DFT results

* single oxygen vacancy with an added NH unit near the amorphous ZrO2/amorphous Al2O3 heterointerface, 0.1 Å into the amorphous Al2O3 from interface 1: hybrid DFT (HSE06) (remark: one site in one model; not checked against measurements) NH binding energy (positive = bound) vs. the free radical, charge state +1 before and after 4.28 eV, NH binding energy (positive = bound) vs. the free radical, charge state 0 before and after 6.82 eV, Eb(NH) (free-radical reference, EF = E_CBM of a-ZrO2, positive if bound) 6.41 eV
* regular Ge-Ge bond with added NH near the interface of nitrided GeO2 on Ge(001), 1.1 Å into the Ge from interface 2: DFT (r2SCAN) (remark: one site in one model; a lower structure may be missing; its rebonding leaves an atom further out short of a bond; not checked against measurements) NH binding energy (positive = bound) vs. the free radical, charge state +2 before and after 3.96 eV
* an O vacancy with added NH near the interface of SiO2 on Si(001) (model 2), 1.4 Å into the amorphous SiO2 from interface 1: HISS (remark: one site in one model; not checked against measurements) NH binding energy (positive = bound) vs. the free radical, charge state 0 before and after 5.78 eV, NH dissociation energy to the free NH radical, Fermi level at the valence-band edge of silicon 5.78 eV, energy released on binding a free NH radical, Fermi level at the middle of the Si band gap 5.78 eV, passivation energy relative to a free NH radical (positive for binding), EF at the conduction-band edge of Si 5.78 eV
* single oxygen vacancy with an added NH unit near the amorphous SiO2/amorphous InGaZnO4 heterointerface, 1.3 Å into the amorphous InGaZnO4 from interface 1: HISS (remark: one site in one model; a lower structure may be missing; the passivant doesn't stay bonded at the defect; the defect moves or rebonds away from this site; an unsure charge correction; not checked against measurements) E_bind(NH) (relative to the isolated radical, Fermi energy at the VBM of amorphous InGaZnO4, positive if exothermic) 9.60 eV, Eb(NH) (free-radical reference, EF at mid-gap of a-InGaZnO4, positive if bound) 2.49 eV